Computed values

Q: What does r2SCAN+rVV10 give for Rb₃Ag₂SnCl₉ (rubidium silver tin chloride) (space group P-3m1, No. 164)?
A: The enthalpy of formation is -1.5 eV atom⁻¹.

Task: estimate the r2SCAN+U result for FrCrF₅ (francium chromium fluoride) (space group Pnma, No. 62).
Answer: enthalpy of formation -2.9 eV atom⁻¹

Q: What does r2SCAN+U+rVV10 give for Ti₂ICl₅ (space group Amm2, No. 38)?
A: The enthalpy of formation is -1.7 eV atom⁻¹.

Q: What does r2SCAN+rVV10 give for C12H6F4 (space group P-1)?
A: The enthalpy of formation is -0.2 eV atom⁻¹.

Task: estimate the r2SCAN+rVV10 result for Tl₂Pb₃CeSe₆ (thallium lead cerium selenide) (space group C2/m, No. 12).
Answer: enthalpy of formation -0.9 eV atom⁻¹

Q: What does r2SCAN give for intermetallic Y₂Ga₃Al₂ (space group Cmcm, No. 63)?
A: The enthalpy of formation is -0.6 eV atom⁻¹.

Q: What does r2SCAN give for Y₂FeCoSi₄ (yttrium iron cobalt silicide) (space group Amm2, No. 38)?
A: The enthalpy of formation is -0.6 eV atom⁻¹.

Task: estimate the r2SCAN result for intermetallic Ca₂NiSn₈ (space group P4/mmm, No. 123).
Answer: enthalpy of formation -0.2 eV atom⁻¹

Task: estimate the r2SCAN result for intermetallic MgPd₄Ag (space group Cmmm, No. 65).
Answer: enthalpy of formation -0.3 eV atom⁻¹

Q: What does r2SCAN give for intermetallic Rh₃IrPt₄ (space group I4/mmm, No. 139)?
A: The enthalpy of formation is 0.0 eV atom⁻¹.

Q: What does r2SCAN give for PaNiBN (space group P4/nmm)?
A: The enthalpy of formation is -1.1 eV atom⁻¹.

Task: estimate the r2SCAN result for Mg₂Ni₃Ge (magnesium nickel germanide) (space group R-3m, No. 166).
Answer: enthalpy of formation -0.4 eV atom⁻¹

Task: estimate the r2SCAN+rVV10 result for TlPuS₂ (thallium plutonium sulfide) (space group R-3m, No. 166).
Answer: enthalpy of formation -1.5 eV atom⁻¹

Task: estimate the r2SCAN+rVV10 result for RbUTaS₆ (rubidium uranium tantalum sulfide) (space group P312, No. 149).
Answer: enthalpy of formation -1.3 eV atom⁻¹

Q: What does r2SCAN give for Er₂Nb₃Ge₄ (erbium niobium germanide) (space group Pnma, No. 62)?
A: The enthalpy of formation is -0.8 eV atom⁻¹.

Q: What does r2SCAN+rVV10 give for Sb₃TeI₇ (space group P3m1, No. 156)?
A: The enthalpy of formation is -0.3 eV atom⁻¹.

Task: estimate the r2SCAN result for Rb2Ce(BO3)2 (space group R-3m).
Answer: enthalpy of formation -2.8 eV atom⁻¹

Q: What does r2SCAN give for intermetallic WCrRuPt (space group Pmmm, No. 47)?
A: The enthalpy of formation is -0.1 eV atom⁻¹.

Task: estimate the r2SCAN+U result for AgV₆O₁₅ (silver vanadium oxide) (space group P-1, No. 2).
Answer: enthalpy of formation -2.2 eV atom⁻¹

Task: estimate the r2SCAN result for intermetallic Sr₂Ag₆Sn (space group P-3m1, No. 164).
Answer: enthalpy of formation -0.2 eV atom⁻¹

Task: estimate the r2SCAN+rVV10 result for GdAg3Te3 (space group R-3).
Answer: enthalpy of formation -0.6 eV atom⁻¹

Task: estimate the r2SCAN result for MgPd5P2 (space group Immm).
Answer: enthalpy of formation -0.5 eV atom⁻¹

Task: estimate the r2SCAN result for Na₄CuPu₃S₈ (sodium copper plutonium sulfide) (space group R-3m, No. 166).
Answer: enthalpy of formation -1.6 eV atom⁻¹

Q: What does r2SCAN+rVV10 give for UI₃Br (space group Cmcm, No. 63)?
A: The enthalpy of formation is -1.2 eV atom⁻¹.
As measured, UI3Br (phase not stated) has a formation enthalpy of -589.6 kJ/mol (single crystal, 298 K).

Task: estimate the r2SCAN+rVV10 result for VP₂Se₆ (space group R3, No. 146).
Answer: enthalpy of formation -0.3 eV atom⁻¹

Task: estimate the r2SCAN+rVV10 result for Fr₂KGdCl₆ (francium potassium gadolinium chloride) (space group Fm-3m, No. 225).
Answer: enthalpy of formation -2.5 eV atom⁻¹

Q: What does r2SCAN give for Li₂TaN₂F (space group Pmmn, No. 59)?
A: The enthalpy of formation is -1.9 eV atom⁻¹.

Q: What does r2SCAN give for T-phase Mg₃Mn₂Al₁₈?
A: The enthalpy of formation is -0.1 eV atom⁻¹.

Task: estimate the r2SCAN+U+rVV10 result for HgTiCl3 (space group P-1).
Answer: enthalpy of formation -1.4 eV atom⁻¹

Q: What does r2SCAN give for LaRhAs (lanthanum rhodium arsenide) (space group P6₃/mmc, No. 194)?
A: The enthalpy of formation is -1.3 eV atom⁻¹.

Task: estimate the r2SCAN result for LaMnCuP₂ (lanthanum manganese copper phosphide) (space group I-4m2, No. 119).
Answer: enthalpy of formation -1.0 eV atom⁻¹

Task: estimate the r2SCAN+rVV10 result for Cs₆SI₂Cl₂ (space group C2/m, No. 12).
Answer: enthalpy of formation -1.8 eV atom⁻¹